FeBi₂KO₆ in P2₁
functional: a learned potential, on a structure that the potential relaxed and DFT didn't
equilibrium volume V_0 from ML force field relaxation only (no DFT relaxation): 13.08 Å^3/atom

AlCu₂Li₂Si₂ in R3̄m
functional: a learned potential, on a structure that the potential relaxed and DFT didn't
equilibrium volume V_0 from ML force field relaxation only (no DFT relaxation): 13.29 Å^3/atom
E_f (MLIP energy and geometry, not DFT-relaxed): -0.090 eV per atom
ML-potential decomposition energy (negative if stable, structure relaxed by the potential and not by DFT): 129 meV per atom

BeMnW in P6̄2m
functional: a learned potential, on a structure that the potential relaxed and DFT didn't
equilibrium volume V_0 from ML force field relaxation only (no DFT relaxation): 11.19 Å^3/atom
E_f (MLIP energy and geometry, not DFT-relaxed): -0.082 eV per atom
ML-potential decomposition energy (negative if stable, structure relaxed by the potential and not by DFT): 53 meV per atom

Li₃SiO₄ in Pm
functional: a learned potential, on a structure that the potential relaxed and DFT didn't
equilibrium volume V_0 from ML force field relaxation only (no DFT relaxation): 9.65 Å^3/atom
E_f (MLIP energy and geometry, not DFT-relaxed): -2.477 eV per atom
ML-potential decomposition energy (negative if stable, structure relaxed by the potential and not by DFT): 114 meV per atom